{"formula": "CsHBr2", "sg": "C2/m", "xc": "DFT-r2SCAN", "total magnetic moment per atom [μB per atom]": 0.00}
{"formula": "Zn(BrO3)2", "sg": "P3", "xc": "r2SCAN+rVV10", "atomic volume [Å3/atom]": 13.7}
{"formula": "CsScTe3", "sg": "P21/c", "case": "no spin", "xc": "DFT-r2SCAN", "mass per unit volume [g/cm³]": 4.86, "atomisation energy per atom [eV/atom]": 3.41}
{"formula": "NbCs3O4", "sg": "I-42m", "xc": "DFT-r2SCAN", "mass per unit volume [g/cm³]": 4.44, "energy relative to the most stable decomposition products [meV atom⁻¹]": 44, "atomisation energy per atom [eV/atom]": 4.81}
{"formula": "MgAl4B", "sg": "P6/mmm", "xc": "DFT-r2SCAN", "width of the hyperbolic energy window [eV]": 0.00, "CIE 1976 a,b chroma": 2, "L* colour parameter": 88, "a* (redness/greenness)": 2, "b*": 1, "smallest principal plasma frequency ħω_p [eV]": 5.50}
{"formula": "L12 Zn3Mn", "xc": "DFT-r2SCAN", "planar-surface α_s [%]": 38, "−ε_1/ε_2 at 532 nm": 0.15, "spectral reflectance at 532 nm [%]": 60, "T_vis (daylight, 10 nm thick film) [%]": 16, "absolute reflectance anisotropy between polarizations at 532 nm [points]": 1}
{"formula": "ScBr3", "sg": "R-3", "xc": "r2SCAN+rVV10", "mass per unit volume [g/cm³]": 3.95, "energy relative to the most stable decomposition products [meV atom⁻¹]": -342, "atomisation energy per atom [eV/atom]": 4.12, "lab value": "density = 3.93 g/cm³, cohesive energy = 3.68 eV per atom (heats of formation)"}
{"formula": "BaK2O2", "sg": "P-3m1", "xc": "r2SCAN+rVV10", "formation energy [eV/atom]": -1.82}